DFT results

Formula; Case; Method; Remark; Shortest Ta-N bond distance [angstrom]; Maximum bond distance r_max(Ta–N) [angstrom]; Interatomic distance of the Ta-N bond (substrate to adsorbate) [angstrom]
adsorbate-free cubic-phase TaN(100) with structural distortion; "surface Ta atom (bonded to 5 N, and to N of the adsorbate; 0.6 Å below the adsorbate-free surface's top heavy atom; one of 2 alike) beside intact adsorbed SiH2(NEt2)2, adsorbate coverage of 0.65 per nm²"; r2SCAN+rVV10; "the thin slab distorts; the surface is metastable, as it has a lower form"; 2.14; 2.39; 2.49